First-principles data

HSE gives a neutral molybdenum vacancy (VMo) (site 5 of 5) in tetragonal Mo14WNb (P4/mmm) (32-atom cell, chemical potentials of the pure elements) (remark: doubtful: it includes the strain energy of another functional's geometry) an E_f of 3.81 eV. r2SCAN+D3(BJ)-ATM predicts that a neutral In-on-Cu antisite (site 1 of 4) in Cu8In3Sn (P3m1) (36-atom cell, from the pure elements) has an E_f of 0.96 eV. GGA-PBEsol predicts that a neutral magnesium vacancy (VMg) in zincblende MgS (54-atom simulation cell, Mg-rich chemical potentials) has an E_f of 6.20 eV. r2SCAN+D3(BJ) gives neutral antisite calcium on the ruthenium sublattice (CaRu) in monoclinic RuLa2CaO6 (P21/c) (40-atom cell, chemical potentials of the pure elements) (remark: doubtful: it includes the strain energy of another functional's geometry) an E_f of -3.40 eV. r²SCAN gives a neutral V-on-Co antisite in V4Fe3Co (P4/mmm) (32-atom cell, from the pure elements) (remark: doubtful) an E_f of -0.06 eV. GGA-PBEsol gives a neutral oxygen interstitial (O_i) in rhombohedral SnGeSi12 (R3m) (56-atom cell, chemical potentials of the pure elements) an E_f of -2.77 eV. r²SCAN gives a neutral Cd vacancy (site 1 of 2) in MgCd2Zn5O8 (Pm) (32-atom cell, from the pure elements) an E_f of 4.97 eV. DFT-LDA predicts that a neutral cobalt vacancy (VCo) (6-fold site) in tetragonal NiCo5S8 (I-4m2) (28-atom cell, chemical potentials of the pure elements) (remark: doubtful: it includes the strain energy of another functional's geometry) has an E_f of 2.69 eV. GGA-PBEsol predicts that a neutral copper interstitial (Cu_i) in monoclinic Zn4HgMgTe6 (Cm) (36-atom cell, chemical potentials of the pure elements) (remark: doubtful) has an E_f of 1.61 eV. HSE predicts that a neutral Ag vacancy in IrAgCu6 (P4/mmm) (32-atom cell, from the pure elements) (remark: doubtful: it includes the strain energy of another functional's geometry) has an E_f of 1.25 eV. r²SCAN gives a neutral native fluorine interstitial (F_i) in tetragonal IrCs2FCl5 (I4mm) (36-atom cell, chemical potentials of the pure elements) an E_f of -0.89 eV. vdW-DF gives a neutral Cu interstitial in MnIn2SnO6 (R-3) (30-atom cell, from the pure elements) (remark: not the ground state; doubtful: it includes the strain energy of another functional's geometry) an E_f of 2.72 eV. HSE predicts that a neutral yttrium vacancy (VY) in trigonal Al3CuNiPdY3 (P3) (27-atom cell, chemical potentials of the pure elements) (remark: doubtful: it includes the strain energy of another functional's geometry) has an E_f of 3.48 eV. r2SCAN+SOC predicts that a neutral Sb vacancy (7-fold site) in CaCu6Sb4 (P3) (33-atom cell, from the pure elements) (remark: doubtful: it includes the strain energy of another functional's geometry) has an E_f of 0.53 eV. DFT-LDA predicts that a neutral titanium vacancy (VTi) (site 1 of 2) in trigonal ordered Zr0.2Ti0.8Se2 (P-3m1) (45-atom cell, chemical potentials of the pure elements) (remark: doubtful: it includes the strain energy of another functional's geometry) has an E_f of 6.16 eV. GGA-PBEsol gives a neutral radium vacancy (VRa) in cubic OsLaRa2O6 (Fm-3m) (30-atom cell, chemical potentials of the pure elements) (remark: not the ground state; doubtful: the cell isn't fully relaxed) an E_f of 4.79 eV.